Computed values

DD-PBE0 on HSE06 geometries gives the V<sub>C</sub>-V<sub>Si</sub> associate in 4H-SiC (P6<sub>3</sub>mc, No. 186) (4H, charge state +1, S = 3/2, hexagonal C and Si sites (hh), approximately C_3v symmetry) (remark: a state with opposed spins is lower; not HSE06's ground state) a net spin on all the C atoms of 2.79 electrons and a net spin on all the Si atoms of 0.21 electrons.